Calculated properties

Ga7AlAs8 (space group F-43m), Pd interstitial, ordered structure, atoms exchanged with the bulk elements | rev-vdW-DF2 with HSE06 band edges (remark: a lower state may be missing; not checked against measurements) | formation energy with the Fermi level at midgap: 1.23 eV | stable charge state q at midgap EF: 0.00 e
ferroelectric lithium niobate (space group R3c), Sr-for-Nb substitution, atoms exchanged with reservoirs of the pure elements | hybrid DFT (HSE06) (remark: a hybrid suits this metal reservoir poorly; not checked against measurements) | formation energy with the Fermi level at midgap: 5.41 eV | stable charge state q at midgap EF: -3 e | formation energy at the VBM for charge state +3: 2.33 eV | formation energy at the VBM for charge state +1: 5.40 eV | formation energy at the VBM for charge state -1: 9.02 eV | formation energy at the VBM for charge state -3: 13.10 eV